Calculated properties

- (101) surface of α-cristobalite SiO2 with 4.9 NH2 groups per nm², band of the Si-N stretch of NH2 bonded to Hf and Si (mixed with the motion of the slab's own bonds; one mode per cell) at the reacting site after the step N-H* + Hf(NEtMe)4 → N-Hf(NEtMe)3* + HNEtMe, 1.6 nm² cell: PBEsol (remark: such values missed their lab check in r2SCAN+rVV10; one of several forms of this termination; the product may have lower forms; less sure, as it couples to atoms that were held) harmonic wavenumber 783 cm-1